Computed values

crystal	symmetry	system	functional	remark	electron affinity [eV]	experiment
BiLaO4	C2/c, #15	(001) surface, 8.3 Å thick film	r2SCAN+D3(BJ)-ATM	-	4.7	-
CdGeO3 perovskite	Pnma, #62	(100) surface, 10.6 Å thick film	mTASK	-	3.0	-
TiMn2S6	-	neutral S vacancy (next to 2 Mn and 1 Ti) in a sheet, 27-atom cell	HISS	doubtful	5.5	-
Pt2MnSe6	-	neutral vacancy on the selenium sublattice (next to 1 Mn and 2 Pt) in a sheet, 27-atom supercell	HSE06	-	5.2	-
SrSeO3	Pnma	(100) surface, 12.5 Å film	r2SCAN+D3(BJ)-ATM	-	1.6	-
SnCdCl6	R-3, #148	(11-20) surface, 9.4 Å thick film	optB86b-vdW	-	6.4	-
Zn3Hg2Se4Te	R3m, #160	(010) surface, 8.4 Å thick film	HSE06	-	4.1	-
Bi2Te3	R3m, #160	sheet, 3-layer slab	LDA	doubtful	4.8	Bi2Te3 (R-3m): electron affinity 5.2 eV
BiLaO2Te	I4mm, #107	(100) surface, 4.0 Å thick film	HSE03	-	2.6	-
MnY2AsO8	I-4m2, #119	(100) surface, 7.1 Å thick film	r2SCAN+rVV10	-	4.8	-
In2Al2PSb3	Cm	(010) surface, 6.6 Å film	BEEF-vdW	-	4.8	-
CsCuBr3	I4/mmm	(100) surface, 11.0 Å film	HSE06	-	5.9	-
UN2	Fm-3m, #225	(111) surface, 15.1 Å thick film	rSCAN	-	4.7	-
ordered In0.5Al0.5Cl3	-	selenium-on-chlorine substitution in a sheet, 1 out of 24	PBEsol	doubtful	6.4	-
Bi2CaLi2Na2	R-3m, #166	(11-20) surface, 9.9 Å thick film	r2SCAN	-	2.8	-
CuScO2	-	(11-20) film, ~10 Å thick, outermost Sc replaced by Y	HSE06	-	1.1	-